First-principles data

luzonite Ga0.75Al0.25As, W_i, chemically ordered alloy
functional: G0W0 from r2SCAN + r2SCAN relaxation energies
remark: a lower state may be missing; spin-orbit coupling matters here, and is left out; less sure for a partly filled d or f shell; not converged with the cell's size; not checked against measurements
transition level above valence band (+1/0): 0.95 eV